Computed values

Crystal, Symmetry, Theory, Result
LaCrO₄ (lanthanum chromate(V)), I4₁/amd, r2SCAN+U, site-averaged Cr spin moment (incl. induced contributions) 1 Bohr magnetons
Fe2P2O7, P21/c, r2SCAN+U, site-averaged Fe spin moment (incl. induced contributions) 4 Bohr magnetons
RbFeTe2, C2/c, r2SCAN, site-averaged Fe spin moment (incl. induced contributions) 4.03 Bohr magnetons
NiCl₂·2H₂O, C2/m, r2SCAN+U+rVV10, site-averaged Ni spin moment (incl. induced contributions) 2 Bohr magnetons
Co₂NiMgO₆, P-1, r2SCAN, site-averaged Ni spin moment (incl. induced contributions) 1.58 Bohr magnetons; site-averaged Co spin moment (incl. induced contributions) 0.80 Bohr magnetons
TlCrTiCl6, C2/c, r2SCAN+U+rVV10, site-averaged Cr spin moment (incl. induced contributions) 4 Bohr magnetons; site-averaged Ti spin moment (incl. induced contributions) 1 Bohr magnetons
IrFe₂O₆, P4₂/mnm, r2SCAN, site-averaged Fe spin moment (incl. induced contributions) 3.15 Bohr magnetons
NbCrBa₂S₆, C2/m, r2SCAN, site-averaged Cr spin moment (incl. induced contributions) 3 Bohr magnetons